Calculated properties

K2CdSiTe4 (No. 121), (100) surface, 12.7 Å film
functional: r²SCAN
surface energy: 0.21 J/m²

TiHf2NbO8 (Cmmm)
functional: AM05
largest spin moment on one atom: 0.680 μB

HfRuCoAl (No. 216)
functional: MACE-MPA-0 (machine-learned potential)
volume: 14.6 Å³ per atom

YSc2Cu (Cmcm), (110) surface, 8.5 Å film
functional: PET-OMAD-S (machine-learned potential)
surface energy: 1.33 J/m²